Q: What does r²SCAN-D4/SMD//B3LYP-D4 give for the aqueous cleavage of the Si-N bond of SiF3-NHSi(CH3)3 (a cluster model of SiCN) by HF (3 further explicit waters, etchant at 1 mol/L, associative path) (remark: this method missed its lab check)?
A: The Gibbs energy of the reactant complex relative to the separated reactants (25 °C) is 27.4 kJ/mol, the Gibbs energy of the first transition state relative to the separated reactants (Si-F forms and 2 H transfers, 25 °C) is 28.8 kJ/mol, the Gibbs energy of the first intermediate relative to the separated reactants (adduct, 25 °C) is 2.6 kJ/mol, the Gibbs energy of the second intermediate relative to the separated reactants (adduct, 25 °C) is -26.2 kJ/mol, the Gibbs energy of the third transition state relative to the separated reactants (Si-O forms, 25 °C) is -15.3 kJ/mol and the Gibbs energy of the third intermediate relative to the separated reactants (adduct, 25 °C) is -56.4 kJ/mol.

Task: estimate the hybrid DFT (HSE06) result for interstitial Ir in α-quartz SiO2 in P3221 (charge +2, spin 1/2, about C1 symmetry, nucleus: O with 2 Si at 1.68 Å and 1 Ir at 2.01 Å, 2.01 Å from the atom with the most spin).
Answer: isotropic ¹⁷O hyperfine coupling a -2.39 MHz, axial ¹⁷O hyperfine coupling b (A∥ = a + 2b) -2.21 MHz, quadrupole coupling eQVzz/h of ¹⁷O 6.66 MHz, field-gradient asymmetry η 0.22, net spin on the atom (in its Voronoi cell) 0.016 electrons and net p spin on the atom (in its PAW sphere) 0.002 electrons

Task: estimate the hybrid DFT (HSE06) result for interstitial O near the a-Al$_{2}$O$_{3}$/a-SiO$_{2}$ interface (3.4 Å into the amorphous Al2O3 from interface 1, bonded to 1 O + 1 Si at charge +1, bonded to 2 Si at charge -2, Fermi level at the VBM of amorphous Al2O3, against O2 molecules) (remark: one site in one model; includes a wider rearrangement of the stack; the defect moves or rebonds away from this site; not converged with the cell's size; an unsure charge correction; not checked against measurements).
Answer: formation energy (charge -2) 4.10 eV

Task: estimate the r²SCAN ΔSCF on HSE06 geometries result for an In atom (bonded to 5 O at 2.05 to 2.23 Å and 1 F at 2.20 Å; bonded to the added F; 2.6 Å into the amorphous InGaZnO4 from the interface) at an O vacancy with added F (charge +1; 3.5 Å into the amorphous InGaZnO4 from the interface) in a stack of model 2 of the amorphous SiO$_{2}$/amorphous InGaZnO$_{4}$ heterostructure (remark: atoms' shifts narrowly missed their lab check; one small model of the interface).
Answer: core-level In 3d binding-energy shift (relative to the same atom without the defect) 0.70 eV

Task: estimate the hybrid DFT (HSE06) result for Al on Zr's site next to Ta on Hf's site in HfZrO4 in Pc (polar orthorhombic phase, Hf and Zr in alternate (001) planes, charge -1, spin 1/2, about C1 symmetry, nucleus: O with 2 Zr at 2.10 to 2.22 Å, 1 Ta at 2.16 Å and 1 Hf at 2.25 Å, 2.16 Å from the atom with the most spin).
Answer: isotropic ¹⁷O hyperfine coupling a 0.35 MHz, axial ¹⁷O hyperfine coupling b (A∥ = a + 2b) -4.60 MHz, quadrupole coupling eQVzz/h of ¹⁷O -1.90 MHz, field-gradient asymmetry η 0.34, net spin on the atom (in its Voronoi cell) 0.041 electrons and net p spin on the atom (in its PAW sphere) 0.011 electrons

Q: What does LAK on r²SCAN geometries give for an In atom (with a share of the trapped electrons; neighbours O at 2.22, 2.25, 2.29 and 2.44 Å; nearest metal Ga at 2.60 Å; 2.46 Å from the defect) at an O vacancy holding one H (charge -1; as H on metal; the missing O was bonded to 4 In; nearest metals In at 2.2 Å, In at 2.3 Å, In at 2.5 Å, In at 2.6 Å and Ga at 3.5 Å) in amorphous multicomponent oxide with In, Ga and Zn cations in a mole ratio of 3:1:1 (remark: such values missed their lab check, which had only other elements; a learned potential made the glass; it may ionize in a larger cell; metals trap two of the electrons, and in HSE06 such forms are almost never as stable as charge +1; the sign means little, as η is near 1)?
A: The quadrupole coupling C_Q of ¹¹⁵In is -408 MHz and the field-gradient asymmetry η is 0.84.

Q: What does rev-vdW-DF2 give for an ordered monolayer of the carboxylic acid C13H23F3O2 (R-COOH → RCOO* + H*, R = 12,12,12-trifluorododecyl, H* on a surface anion) on bare GaN(10-10) (4.06 molecules per nm², 2 per cell)?
A: The number of gauche bonds in the tails is 0 per cell, the mean number of bonds to the surface is 1.5 per molecule and the mean bond length from the molecule's O to the surface's Ga is 1.96 Å.

Task: estimate the RPBE ΔSCF on r²SCAN+rVV10 geometries result for a surface Ti atom (bonded to 5 N, and to Zn of the adsorbate; 0.1 Å below the adsorbate-free surface's top heavy atom) beside the adsorbed product of the step ZnEt* → Zn* + Et* (earlier: ZnEt2 dissociates at its bond to Et) on bare, unpassivated (100) TiN (adsorption density 0.86 nm⁻²) (remark: its lab check passed, but had no case like this; the product may have lower forms).
Answer: core-level Ti 2p3/2 binding-energy shift (relative to the substrate's own line) 0.02 eV

Q: What does HSE06 ΔSCF give for an O atom (bonded to 2 Hf at 1.94 to 1.97 Å with an angle of 136°; 2.4 Å from the defect's centre; 7.0 Å into the amorphous HfO2 from the interface) at an O vacancy (charge 0; 5.3 Å into the amorphous HfO2 from the interface) in a stack of HfO$_{2}$/Si(001) (remark: atoms' shifts narrowly missed their lab check; one small model of the interface)?
A: The core-level O 1s binding-energy shift (relative to the mean line inside the amorphous HfO2 without the defect) is -0.89 eV.

Task: estimate the r²SCAN ΔSCF on r²SCAN+rVV10 geometries result for a surface O atom (bonded to 2 Zr, and to Si of the adsorbate; 0.1 Å above the adsorbate-free surface's top heavy atom) beside reacted SiBr4 (split into Br3Si (on O and Zr) and Br (on Zr)) on bare m-ZrO$_{2}$($\bar{1}$11) surface (adsorption density 0.75 nm⁻²) (remark: its lab check passed, but had no case like this; other products may be lower).
Answer: core-level O 1s binding energy (from the vacuum level of the adsorbate-free surface, calibrated to one measured line) 536.67 eV, core-level O 1s binding-energy shift (relative to the substrate's own line) 1.52 eV, initial-state part of the O 1s shift (relative to the substrate's own line) 0.78 eV and final-state (screening) part of the O 1s shift (relative to the substrate's own line) 0.74 eV

Q: What does HSE06 on r²SCAN geometries give for an In atom (bonded to 6 O; 2.64 Å from the defect) at interstitial H (charge +1; as a hydroxyl; nearest metals Zn at 2.4 Å, In at 2.5 Å, In at 2.6 Å, In at 2.7 Å and Zn at 2.8 Å) in amorphous In-Zn mixed oxide with a molar In-to-Zn ratio of 2:1 (remark: such values missed their lab check, which had only other elements; a learned potential made the glass)?
A: The quadrupole coupling C_Q of ¹¹⁵In is -302 MHz.

Q: What does transition-state theory on RPBE//r²SCAN+rVV10 give for the etch step Cl2(g) → Cl (on a further Si) + Cl (on a further Si), with the surface's Si-Si and Si-Si parted, and Si-F formed (the first reaction of Cl2 near the Si-Si back bond of (*Si)SiF3; once the site has reacted with 2 F2) on Si(111) with a monolayer of F (one on each outermost Si atom) (1.15 nm² surface cell) (remark: r2SCAN+rVV10 missed its lab check on barriers; an adsorbed atom starts beneath the surface; another bond may react more easily)?
A: The log10 of the rate of crossing the barrier in s⁻¹ (from the gas at 1 Torr, per free site, 25 °C) is -30.4, the log10 of the rate of crossing the barrier in s⁻¹ (from the gas at 1 Torr, per free site, 250 °C) is -16.4 and the log10 of the rate of crossing the barrier in s⁻¹ (from the gas at 1 Torr, per free site, 600 °C) is -8.9.

Q: What does PBEsol on HSE06 geometries give for the Ga-Sc pair (GaMg–ScMg) in MgO (charge -1, spin 1/2, about C2v symmetry, nucleus: Mg with 6 O at 2.09 to 2.16 Å, 2.88 Å from the atom with the most spin, mean of 4 alike) (remark: not a gapped ground state in this method; the isotropic part lacks core polarization)?
A: The isotropic ²⁵Mg hyperfine coupling a is -2.99 MHz and the axial ²⁵Mg hyperfine coupling b (A∥ = a + 2b) is -0.32 MHz.

Q: What does HSE06+rVV10 on r²SCAN+rVV10 geometries give for one Re atom on free-standing monolayer 1H-WS2 with two neighbouring S vacancies in the upper face (remark: the same calculation in r2SCAN+rVV10 missed its lab check)?
A: The binding energy (at its deepest site, against the free atom, positive if bound) is 4.72 eV, the energy relative to the free atom (at the transition state for passing through) is -0.99 eV, the energy relative to an adatom on the pristine sheet (at its deepest site) is -3.89 eV and the energy relative to an adatom on the pristine sheet (at the transition state for passing through) is -0.15 eV.

Task: estimate the r²SCAN-D4/SMD//B3LYP-D4 result for H$_{3}$PO$_{4}$-assisted hydrolysis of the Ge–Ge bond in the germanium cluster model GeH(GeH$_{3}$)$_{2}$-GeH$_{3}$ in aqueous solution (reactants plus 3 explicit H2O, etchant conc. 1 M, direct non-adduct route) (remark: this method missed its lab check; no saddle was found, so a constrained structure stands in for it).
Answer: Gibbs energy of the first transition state relative to the separated reactants (Ge-O forms and Ge-Ge breaks, 25 °C) 186.1 kJ/mol

Q: What does r²SCAN on HSE06 geometries give for Pt replacing Al (PtAl) in AlN (charge +1, spin 1, about C3v symmetry, nucleus: N with 3 Al at 1.88 to 1.91 Å and 1 Pt at 2.05 Å, 2.05 Å from the atom with the most spin, mean of 3 alike)?
A: The quadrupole coupling eQVzz/h of ¹⁴N is 3.08 MHz and the net spin on the atom (in its Voronoi cell) is 0.281 electrons.